| compound | space group | system | theory | remark | result |
|---|---|---|---|---|---|
| FeCo4Pt | P6/mmm | +1.5% shear strain between [0001] and [11-20] | PBEsol+DMFT | - | largest lasting moment of a d shell in the paramagnet 2.384 μB; largest instantaneous moment of a d shell 2.687 μB |
| Sn₅Se₄ | I4/m | - | PBEsol | - | volume 28.6 Å³/atom |
| Fe₂Pt₃Cu₂ | C2/m | - | MACE-MPA-0 (machine-learned potential) | - | shear modulus (Hill average) 65.11 GPa; Young's modulus (Hill average) 175.1 GPa; Poisson's ratio (Hill average) 0.345; longitudinal speed of sound in a polycrystal 4.394 km/s; transverse speed of sound in a polycrystal 2.140 km/s; elastic Debye temperature 298.8 K |
| CoWF₆ | R-3 | - | HSE06 | - | largest spin moment on one atom 2.771 μB |
| HfNb₂WC₃ | R3m | 6 GPa | vdW-DF | - | density of states within about 0.2 eV of the Fermi level 0.437 states/eV per atom |
| TiCu₅As | P4/mmm | - | PBEsol+DMFT | - | largest lasting moment of a d shell in the paramagnet 0.438 μB; largest instantaneous moment of a d shell 1.720 μB; mass enhancement of the quasiparticles 1.222 |
| Ti₃Ag₃Ir₂ | R-3m | - | BLYP | - | density of states within about 0.2 eV of the Fermi level 1.017 states/eV per atom |
| WMnFeZn | F-43m | with the lattice vectors of WMnFeAl | PBEsol | - | elastic Debye temperature 439.6 K |
| Cu₂ZnGaTe₄ | I-4 | ε_[100] = -1%, uniaxial | SevenNet-l3i5 (machine-learned potential) | - | energy relative to the unstrained cell 0.409 meV/atom; uniaxial stress, positive in tension -0.462 GPa |
| Sn5SSe3Te | I4mm | -1% uniaxial strain along [001] | PBEsol | - | volume 26.7 Å³/atom |
| NbRuMo₆ | P4/mmm | - | PBEsol | - | reflectance at 589 nm 65.80 %; refractive index at 589 nm 4.029; refractive index at 193 nm 0.842 |
| Ti₂Ru₂CoCuAl₂ | P-4m2 | - | LDA | - | volume 12.8 Å³/atom |
| Ag₂GeSiTe₄ | Fmm2 | ε_[001] = +2%, uniaxial | r²SCAN | - | energy relative to the unstrained cell 0.949 meV/atom; uniaxial stress, positive in tension 0.527 GPa |
| Nb3C2 | P4/mbm | - | PBEsol | - | density of states within about 0.2 eV of the Fermi level 0.438 states/eV per atom; shear modulus (Hill average) 154.1 GPa; Young's modulus (Hill average) 390.2 GPa; elastic constant C11 487.8 GPa; elastic constant C12 185.0 GPa; elastic constant C13 174.0 GPa |
| Sc4IrAg2Zn | R-3m | at 4 GPa | LDA | - | density of states within about 0.2 eV of the Fermi level 0.728 states/eV per atom |
| PdAs₂O₆ | P-31m | (10-10) in-plane biaxial strain of +1%, no out-of-plane cell relaxation | LAK | - | computed band gap 0.00 eV |
| Ti₃WCoAl₅ | P4mm | - | PET-OMat-S (machine-learned potential) | - | lowest optical phonon at the zone centre (negative if imaginary) 60.07 cm⁻¹ |
| La₂AsTe | P6₃/mmc | - | HSE06 | - | computed band gap 0.00 eV |
| MgZn2SeTe2 | P3m1 | - | TASK | - | hole mass (harmonic mean over directions) 0.386 m_e |
| CdSiCl6 | R-3 | - | mBEEF | - | volume 23.2 Å³/atom |
| RuRh2Al3 | P4/mmm | - | r²SCAN | - | volume 13.2 Å³/atom |
| rock-salt NaF | Fm-3m | -1.6% isotropic strain within the (001) plane | PBEsol+D3(BJ) | - | mean electron mass 0.56 m_e |
| KNbO3 | Pm-3m | +1% uniaxial strain along [001] | r²SCAN | doubtful: two programs disagree under PBEsol | extinction coefficient at 193 nm 0.417 |
| C30H36Br2N2O4 | P-1 | at 1 GPa | optB88-vdW | doubtful | hole mass (harmonic mean over directions) 2.235 m_e |
| C₂H₆N₁₀S₂ | P-1 | 1.5 GPa | r2SCAN+D3(BJ) | without LO-TO splitting | top optical phonon 3120 cm-1 |
| FeRhNi₄ | Amm2 | -1% isotropic strain within the (001) plane | r²SCAN | - | net moment 1.12 μB/atom |
| Pd3Ag2Sb | Cmmm | - | revTPSS | - | density of states within about 0.2 eV of the Fermi level 0.441 states/eV per atom |
| SbCl₅ | P2₁/c | 1 GPa | r2SCAN+D3(BJ) | - | longest distance from Cl to its first shell of neighbours 2.606 Å; change in volume -6.923 % |
| YPd₂Zn₃ | P6/mmm | - | r²SCAN | - | density of states within about 0.2 eV of the Fermi level 0.520 states/eV per atom |
| Al₃P₂As | P3m1 | 2 GPa | PBEsol | - | change in volume -2.305 % |
| CdGaSbSe | R3m | - | evGW@r2SCAN | - | computed band gap 1.13 eV |
| NiCo₂HfO₆ | R3 | +0.8% isotropic strain within the (0001) plane | PBEsol | - | mean electron mass 2.39 m_e |